Computed values

Ca1 Pt1 (P6_3/mmc, no. 194); r²SCAN; theoretical density 8.11 g/cm3; decomposition energy ΔEd (compound minus competing phases) -8 meV/atom; E_coh 4.85 eV atom⁻¹; DOS at EF 0.31 per eV per atom
Ge1 Y1 (Cmcm, no. 63); r²SCAN; theoretical density 5.46 g/cm3; decomposition energy ΔEd (compound minus competing phases) 60 meV/atom; E_coh 4.92 eV atom⁻¹; DOS at EF 0.35 per eV per atom
Au3 Li1 (I4/mmm, no. 139); r²SCAN; theoretical density 15.11 g/cm3; decomposition energy ΔEd (compound minus competing phases) 7 meV/atom; E_coh 3.32 eV atom⁻¹; DOS at EF 0.21 per eV per atom
O17 V2 W4 (P-1, no. 2); r²SCAN; theoretical density 5.16 g/cm3; E_coh 6.22 eV atom⁻¹
BaMn3Co8Sn3As2 (P4/mmm); r²SCAN; theoretical density 8.13 g/cm3; decomposition energy ΔEd (compound minus competing phases) 57 meV/atom; E_coh 4.09 eV atom⁻¹; DOS at EF 0.43 per eV per atom
As2 Mg2 O7 (P2_1/c, no. 14); r²SCAN; theoretical density 3.99 g/cm3; decomposition energy ΔEd (compound minus competing phases) 5 meV/atom; E_coh 4.68 eV atom⁻¹; vs experimental value: As2 Mg2 O7 (thortveitite type, C2/m): density = 3.982 g/cm³ (directly measured density)
Ga11 Hf14 Ru20 (I4/m, no. 87); r²SCAN; theoretical density 12.40 g/cm3; decomposition energy ΔEd (compound minus competing phases) -9 meV/atom; E_coh 6.19 eV atom⁻¹; DOS at EF 0.09 per eV per atom
KSc4Zr6C9F2 (R-3m); r2SCAN+rVV10; theoretical density 5.17 g/cm3; decomposition energy ΔEd (compound minus competing phases) 49 meV/atom; E_coh 6.95 eV atom⁻¹; DOS at EF 0.18 per eV per atom